DFT results

Task: estimate the v2-sregTM result for Au3Ag7 (C2/m) (remark: doubtful).
Answer: density of states within about 0.2 eV of the Fermi level 0.219 states/eV per atom

Task: estimate the vdW-DF2 result for Ni2B (Fm-3m).
Answer: density of states within about 0.2 eV of the Fermi level 0.382 states/eV per atom and mean Fermi velocity 5.392 10⁵ m/s